Within r²SCAN, Y2Ni2CGe2 (C2/m) (at 4 GPa) is found to have a cell length a of 10.61 Å, a length of lattice vector b of 3.908 Å, a unit-cell edge length c of 6.738 Å, a density of 6.836 g/cc, an average nearest-neighbor distance of 2.161 Å and a shortest Ge–X distance (X in the first shell) of 2.322 Å.